Calculated properties

r²SCAN predicts that the (111) surface of Nb3Si2 in P4/mbm has a surface energy of 2.31 J/m².
r2SCAN+U+rVV10 predicts that the (1 0 1) surface plane of tetragonal Bi2NiO6 in P42/mnm, tetragonal (remark: may be polar) has a surface energy of 1.33 J/m².